DFT results

| Crystal | Space group | Functional | Result |
|---|---|---|---|
| monoclinic Cu1 O5 Se2 | C2/c, no. 15 | DFT-PBEsol | t_max (frontier d bands) 0.164 eV; frontier d-level spread 0.00 eV; frontier d-band width 0.86 eV; dimension of the network formed by the dominant hoppings tij 1 |
| orthorhombic C1 Cu1 F1 K1 O3 | Pmc21, no. 26 | DFT-PBEsol | t_max (frontier d bands) 0.262 eV; frontier d-level spread 0.00 eV; frontier d-band width 1.70 eV; dimension of the network formed by the dominant hoppings tij 1 |
| triclinic Ag1 F6 Sn1 | P-1, no. 2 | DFT (r2SCAN) | t_max (frontier d bands) 0.044 eV; frontier d-level spread 0.00 eV; frontier d-band width 0.33 eV; dimension of the network formed by the dominant hoppings tij 1 |
| tetragonal Br4 S9 V4 | P4/nmm, no. 129 | DFT (r2SCAN) | t_max (frontier d bands) 0.121 eV; frontier d-level spread 0.00 eV; bandwidth W of the frontier d states 0.61 eV; dimension of the network formed by the dominant hoppings tij 2 |